r²SCAN+U run on AgCu3O4 (P4_2/m, No. 84) finished: energy above the convex hull = 43 meV/atom, volumetric mass density = 6.90 g/cm^3